When calcite-type FeBO3 (R-3c) (at 600 K) is calculated with r2SCAN+U, the median free path (heat carriers) is 15 nm, the median speed (heat carriers) is 4.4 km/s and the median lifetime (heat carriers) is 2.9 ps.